At the r2SCAN level, the titanium vanadium ruthenium nitride TiVRu<sub>2</sub>N<sub>2</sub> (No. 44) shows a DOS near E<sub>F</sub> (about ±0.2 eV) of 0.615 states/eV per atom, a Drude plasma energy ħω_p averaged over directions of 3.803 eV and a ρ × λ (directional average) of 11.56 10⁻¹⁶ Ω m².